With r2SCAN+rVV10, we obtain for the band of the antisymmetric C-H stretch of CH3 bonded to Ga (4 modes per cell) at the reacting site after the step O-SiMe3* + GaMe3 → O-GaMe2* + SiMe4 (earlier: SiMe3(NMe2) binds at O-H and loses NMe2 as HNMe2) on α-cristobalite SiO2(101) slab bearing 4.9 single silanols (≡Si-OH) per square nanometer of surface (cell covering 1.6 square nanometres) (remark: not checked against measurements; the product may have lower forms) an infrared intensity (per cell, field normal to the surface) of 13 km/mol.